First-principles data

Crystal, System, Functional, Remark, Result
Si-O bond breaking by H3PO4(aq) plus H3O⁺(aq) in SiO2 modeled as a Si(OSiH3)(OH)F-OSiH3 cluster, "associative mechanism, 3 additional explicit waters, preformed etchant complex at 1 mol/L", ωB97M-V/SMD//B3LYP-D4, this method missed its lab check, "Gibbs energy of the reactant complex relative to the separated reactants (25 °C) 35.5 kJ/mol; Gibbs energy of the first transition state relative to the separated reactants (Si-O forms, 25 °C) 49.7 kJ/mol; Gibbs energy of the first intermediate relative to the separated reactants (adduct, 25 °C) 45.9 kJ/mol; Gibbs energy of the second transition state relative to the separated reactants (H transfer, 25 °C) 69.1 kJ/mol; Gibbs energy of the second intermediate relative to the separated reactants (adduct, 25 °C) 65.9 kJ/mol; Gibbs energy of the product complex relative to the separated reactants (25 °C) 38.3 kJ/mol"
reaction in which H2SO5 in water oxidizes the silicon–germanium bond of the SiGe model cluster SiH(GeH3)(OH)-GeH3, stepwise oxidation by 1 molar preassociated etchant with 3 added explicit waters, PBE0-D3(BJ)/SMD//B3LYP-D4, this method missed its lab check, "Gibbs energy of the reactant complex relative to the separated reactants (25 °C) 10.7 kJ/mol; Gibbs energy of the first transition state relative to the separated reactants (Si-O forms and H transfer, 25 °C) 64.8 kJ/mol; Gibbs energy of the first intermediate relative to the separated reactants (adduct, 25 °C) 56.0 kJ/mol; Gibbs energy of the second transition state relative to the separated reactants (H transfer, 25 °C) 57.2 kJ/mol; Gibbs energy of the second intermediate relative to the separated reactants (adduct, 25 °C) 46.9 kJ/mol; Gibbs energy of the third transition state relative to the separated reactants (Si-O forms, Ge-O forms, Si-Ge breaks, O-O breaks and H transfer, 25 °C) 78.2 kJ/mol"
the aqueous cleavage of the Si-N bond of Si(NH2)F2-N(SiH3)2 (a cluster model of silicon nitride) by HF2⁻ with NH4⁺, "3 further explicit waters, etchant at 1 mol/L, its parts already together, associative path", ωB97M-V/SMD//B3LYP-D4, this method missed its lab check, "Gibbs energy of the reactant complex relative to the separated reactants (25 °C) 32.8 kJ/mol; Gibbs energy of the first intermediate relative to the separated reactants (adduct, 25 °C) -0.6 kJ/mol; Gibbs energy of the second transition state relative to the separated reactants (H transfer, 25 °C) 2.9 kJ/mol; Gibbs energy of the second intermediate relative to the separated reactants (adduct, 25 °C) -27.3 kJ/mol; Gibbs energy of the third transition state relative to the separated reactants (Si-F forms, 25 °C) -18.3 kJ/mol; Gibbs energy of the third intermediate relative to the separated reactants (adduct, 25 °C) -75.5 kJ/mol"
"Si-O bond rupture in the Si(CF3)(OH)2-OSiH3 model cluster by water in aqueous solution, representing a low-k film or a silane monolayer", "associative route in pure H₂O, 3 explicit waters in addition to the reactants", ωB97M-V/SMD//B3LYP-D4, this method missed its lab check, "Gibbs energy of the reactant complex relative to the separated reactants (25 °C) 4.0 kJ/mol; Gibbs energy of the first transition state relative to the separated reactants (Si-O forms, 25 °C) 20.9 kJ/mol; Gibbs energy of the first intermediate relative to the separated reactants (adduct, 25 °C) 16.4 kJ/mol; Gibbs energy of the second intermediate relative to the separated reactants (adduct, 25 °C) 42.2 kJ/mol; Gibbs energy of the third intermediate relative to the separated reactants (adduct, 25 °C) 36.4 kJ/mol; Gibbs energy of the fourth transition state relative to the separated reactants (Si-O breaks, 25 °C) 39.4 kJ/mol"
aqueous cleavage of the Si-B bond of SiH2(OH)-BH3⁻ (a cluster model of boron-doped silicon) by acid hydrolysis with H3O⁺, "3 extra explicit H2O, [etchant] = 1 M, direct route, no adduct", LC-ωPBE-D3(BJ)/SMD//B3LYP-D4, "this method missed its lab check; probably too high, as the hydronium must stay beside the bond", "Gibbs energy of the reactant complex relative to the separated reactants (25 °C) 20.4 kJ/mol; Gibbs energy of the first transition state relative to the separated reactants (H transfer, 25 °C) 70.3 kJ/mol; Gibbs energy of the intermediate relative to the separated reactants (with the bond whole, 25 °C) 6.5 kJ/mol; Gibbs energy of the second transition state relative to the separated reactants (Si-O forms and Si-B breaks, 25 °C) 21.1 kJ/mol; Gibbs energy of the product complex relative to the separated reactants (25 °C) -53.0 kJ/mol"
Si–O bond cleavage in Si(OH)3-OTi(OH)3 (titanium silicate cluster model) by HF with H3O⁺ in aqueous solution, "associative mechanism, 3 additional explicit waters, preformed etchant complex at 1 mol/L", LC-ωPBE-D3(BJ)/SMD//B3LYP-D4, "this method missed its lab check; includes the metal's uptake of water; the metal may hold too few waters; forms with a further bridge, which can be much lower, were left out", "Gibbs energy of the reactant complex relative to the separated reactants (25 °C) -20.7 kJ/mol; Gibbs energy of the first transition state relative to the separated reactants (Si-F forms and H transfer, 25 °C) 13.1 kJ/mol; Gibbs energy of the intermediate relative to the separated reactants (adduct, 25 °C) -24.8 kJ/mol; Gibbs energy of the second transition state relative to the separated reactants (Si-O breaks, 25 °C) -0.2 kJ/mol; Gibbs energy of the product complex relative to the separated reactants (25 °C) -18.4 kJ/mol"
breaking of the Sc-O bond of Sc(OH)2(H2O)-OSi(OH)3 by water in aqueous solution (a model cluster for scandium silicate), "model with 3 extra explicit waters, bond hydrolysis in pure water", ωB97M-V/C-PCM//B3LYP-D4, "this method missed its lab check; includes the metal's uptake of water; the metal may hold too few waters; forms with a further bridge, which can be much lower, were left out", "Gibbs energy of the reactant complex relative to the separated reactants (25 °C) -60.0 kJ/mol; Gibbs energy of the transition state relative to the separated reactants (Sc-O breaks, 25 °C) -5.0 kJ/mol; Gibbs energy of the product complex relative to the separated reactants (25 °C) -40.2 kJ/mol"
the aqueous cleavage of the Si-O bond of Si(OSiH3)2(O⁻)-OSiH3 (a cluster model of SiO2 in an alkali) by HF2⁻, "3 further explicit waters, etchant at 1 mol/L, associative path", ωB97M-V/SMD//B3LYP-D4, this method missed its lab check; continuum solvation is poor at so high a charge, "Gibbs energy of the reactant complex relative to the separated reactants (25 °C) -0.4 kJ/mol; Gibbs energy of the first transition state relative to the separated reactants (Si-F forms, 25 °C) 11.8 kJ/mol; Gibbs energy of the intermediate relative to the separated reactants (adduct, 25 °C) -8.2 kJ/mol; Gibbs energy of the second transition state relative to the separated reactants (Si-O breaks, 25 °C) 42.8 kJ/mol; Gibbs energy of the product complex relative to the separated reactants (25 °C) 8.7 kJ/mol"